Task: estimate the GGA-PBEsol result for a (11-20)-oriented film of MoP (around 10 angstroms thick, outermost phosphorus swapped out for nitrogen).
Answer: density of electronic states g(E) within roughly 0.2 eV on either side of the Fermi level 0.746 states/eV per atom

Task: estimate the GGA-PBE result for CoPd2Ni2 in I4mm.
Answer: density of electronic states g(E) within roughly 0.2 eV on either side of the Fermi level 1.337 states/eV per atom, spin polarization near the Fermi level -74.32 % and max. atomic spin moment ms 1.863 Bohr magnetons

Task: estimate the LDA result for a (11-20)-oriented RuNiAl4 surface in R-3m (film thickness 4.0 Å).
Answer: density of electronic states g(E) within roughly 0.2 eV on either side of the Fermi level 0.712 states/eV per atom

Q: What does GGA-PBE give for SnSi2CGe2 in Imm2?
A: The density of electronic states g(E) within roughly 0.2 eV on either side of the Fermi level is 0.230 states/eV per atom.